Compound	Space group	Case	Theory	Remark	Result
α-quartz SiO2	P3221	B on Si's site next to P on Si's site, net spin 0 μB at charge 0 and 1 μB at charge -1, in a metastable form at charge 0	DD-r2SCAN	one charge is never the lowest (negative U)	configuration coordinate displacement ΔQ for the 0/-1 transition 4.61 amu^½ Å; maximum ionic displacement between the 0 and -1 charge states 0.58 angstrom
cubic AsB	F-43m	zirconium in an interstitial position (Zr_i), in the lowest form on its migration path	DD-r2SCAN	not checked against measurements	V_rel (q = 0) 29.5 Å^3
amorphous phase of In-Ga-Zn-O with 2:1:3 cation stoichiometry	-	Zn atom (bonded to 5 O; to 4 O without the defect; 2.56 Å from the defect) at interstitial H (charge -1; as a hydroxyl; nearest metals Zn at 2.3 Å, Zn at 2.4 Å, Zn at 2.5 Å, Zn at 2.6 Å and In at 2.8 Å)	LAK on r2SCAN geometries	such values missed their lab check; a learned potential made the glass; metals trap two of the electrons, and in HSE06 such forms are almost never as stable as charge +1; includes a lasting rearrangement of the glass	nuclear quadrupole coupling constant C_Q of ⁶⁷Zn -25.6 MHz
single Re atom adsorbed on Ni(100)	-	-	transition-state theory on RPBE	the same calculation in r2SCAN+rVV10 missed its lab check on barriers; the adatom is metastable, as it's lower once it enters or rearranges the surface; the prefactor is assumed, and may be tenfold off	atomic exchange rate per path, adatom with surface atom, at 25 °C 1.6 s⁻¹; atomic exchange rate per path, adatom with surface atom, at 100 °C 490 s⁻¹; atomic exchange rate per path, adatom with surface atom, at 250 °C 340000 s⁻¹; atomic exchange rate per path, adatom with surface atom, at 400 °C 1.3e+07 s⁻¹
3C-GaP	-	phosphorus-site vacancy (V_P), net spin 1 μB at charge +2 and 0 μB at charge +1	r2SCAN + one-dimensional multiphonon theory with HSE06 coupling	one charge is never the lowest (negative U); one charge would lose its carrier to a band; such values missed their lab check badly, and real capture can be far faster	hole capture cross section by direct multiphonon emission at room temperature for the defect in charge state +1 1.5e-21 cm²
polar Pca2₁ Hf0.5Zr0.5O2 with cation-site Al and anion-site Cl fractions of 6.25% and 3.12% respectively	-	stress-free, one quasi-random Hf15Zr15Al2O62Cl2 cell	r²SCAN	not checked against measurements	⟨ε∞⟩ 4.77
In2O3 in the amorphous phase	-	O atom (bonded to 4 In; to 3 In without the defect; 3.97 Å from the defect) at interstitial H (charge -1; as a hydroxyl; nearest metals In at 2.4 Å, In at 2.5 Å, In at 2.7 Å, In at 2.9 Å and In at 2.9 Å)	r²SCAN	such values missed their lab check; a learned potential made the glass; it may ionize in a larger cell; metals trap two of the electrons, and in HSE06 such forms are almost never as stable as charge +1; includes a lasting rearrangement of the glass	oxygen-17 quadrupolar coupling C_Q 3.22 MHz; EFG tensor asymmetry 0.85
La2O3 glass	-	reaction La-O + NH3 → La-NH2 + H-O of one molecule with one La-O bond, at one 2.36 Å bond picked as typical, with the attacked La bonded to 6 O, and the leaving O to 4 La at angles of 100°, 120° and 133° to the bond	r2SCAN+rVV10	this method missed its lab check on reaction energies; a learned potential made the glass; other bonds change too; the search is unsure in glasses with a metal; the attacked bond doesn't fully break	ΔE_rxn (vs. free molecule + empty glass, negative = favourable) 0.33 eV
rutile O2Sn	P42/mnm	calcium substituting for tin (Ca_Sn), in its lowest form at each charge	HSE06	the supercell may bias an open shell's anisotropy; not checked against measurements	dE_f/dε_∥ ((001) biaxial strain, tension positive, charge state -1, EF = E_VBM) -195 meV/%; dE_f/dε (uniaxial stress ∥ [100], tensile ε > 0, q = -1, EF = E_VBM) -41 meV/%
amorphous Ga-Zn oxide (Ga:Zn = 2:1)	-	O atom (neighbours Ga at 1.82 Å (which has 4 O), Ga at 1.88 Å (5 O), Zn at 1.97 Å (5 O); 2.64 Å from the defect) at an O vacancy holding one H (charge -1; as H on metal; the missing O was bonded to 2 Ga and 1 Zn; nearest metals Ga at 1.7 Å, Zn at 2.0 Å, Ga at 2.5 Å, Zn at 3.0 Å and Ga at 3.1 Å)	r²SCAN	such values missed their lab check; a learned potential made the glass; metals trap two of the electrons	oxygen-17 quadrupolar coupling C_Q 5.59 MHz; EFG tensor asymmetry 0.32
the aqueous oxidation of the Si-H bond of Si(GeH3)3-H (a cluster model of SiGe) by H2SO5	-	3 further explicit waters, etchant at 1 mol/L, its parts already together, one-step oxidation	PBE0-D3(BJ)/SMD//B3LYP-D4	this method missed its lab check; the change with temperature is unreliable; B3LYP-D4 and ωB97M-V disagree, so the saddle may be misplaced	log10 of the Eyring rate constant per bond (s⁻¹) at 80 °C and 1 M preassociated etchant -3.9; log10 of the Eyring rate constant per bond (s⁻¹) at 130 °C and 1 M preassociated etchant -3.0
amorphous In-Ga oxide (In:Ga = 1:5)	-	metal atom (of those within 4 Å) whose 1s level changes most at an O vacancy (charge +2)	HSE06 ΔSCF on r2SCAN geometries	not checked against measurements; a learned potential made the glass; without the cell's charged background, about 0.2 eV higher per unit of positive charge; some sites include a lasting rearrangement of the glass	avg. ΔBE(Ga 2p) (32 Ga sites, vs. mean Ga BE of the defect-free film) 0.43 eV; lower end of the range of Ga 2p binding-energy shifts ΔEb at 32 Ga sites (zero at the Ga mean of the film without defects) -0.81 eV; Ga 2p BE shift vs. the defect-free film's Ga mean (highest of 32 sites occupied by Ga) 1.15 eV; Ga 2p ⟨ΔEb⟩ over the 28 sites with bonds to 4 O (zero at the mean Ga binding energy of the film without defects) 0.51 eV; Ga 2p ⟨ΔEb⟩ over the 4 sites with bonds to 5 O (zero at the mean Ga binding energy of the film without defects) -0.11 eV
amorphous In-Zn oxide (In:Zn = 1:2)	-	O atom (bonded to 2 In and 2 Zn; 3.90 Å from the defect) at interstitial H (charge -1; as a hydroxyl; nearest metals Zn at 2.3 Å, Zn at 2.5 Å, In at 2.6 Å, In at 2.6 Å and In at 2.8 Å)	HSE06 on r2SCAN geometries	such values missed their lab check; a learned potential made the glass; it may ionize in a larger cell; metals trap two of the electrons, and in HSE06 such forms are almost never as stable as charge +1; includes a lasting rearrangement of the glass	oxygen-17 quadrupolar coupling C_Q 2.87 MHz
clean cubic TaN(100) in a distorted geometry	-	surface Ta atom (bonded to 5 N, and to C of the adsorbate; 0.6 Å below the adsorbate-free surface's top heavy atom; one of 2 alike) beside intact adsorbed benzene, coverage 0.65 per nm²	r2SCAN ΔSCF on r2SCAN+rVV10 geometries	its lab check passed, but had no case like this; the thin slab distorts; the surface is metastable, as it has a lower form; the slab is probably too thin, so it may be 0.4 eV off; its calibration, in a metal, may not carry over	Ta 4f7/2 binding energy (referenced to the Fermi level, calibrated to one measured line) 23.83 eV
Si(100)-(2×1), with one F on each dimer atom	-	one impact of a neutral 25 eV H atom, incident along the normal, aimed at a point 0.1 Å from the highest Si atom, on a line that passes 0.59 Å from F 1.5 Å above the top and 0.10 Å from Si at the top, slab at 0 K, at the moment of the greatest force on the projectile	PBEsol on r2SCAN geometries	not checked against measurements; the pseudopotentials make the closest collision's repulsion too low; one trajectory, not a mean	potential energy relative to the slab at rest and the projectile at infinity 18.42 eV
aqueous cleavage of the Si-O bond of Si(OH)3-OCH3 (a cluster model of deposited SiO2) by water (helped by H3PO4)	-	3 further explicit waters, etchant at 1 mol/L, associative path	r2SCAN-D4/SMD//B3LYP-D4	this method missed its lab check	overall free-energy barrier ΔG‡ (25 °C, largest climb from the reactants or any earlier minimum) 57.1 kJ mol⁻¹; log10 of the per-bond transition state theory rate in s⁻¹ at 25 °C in 1 M etchant 2.8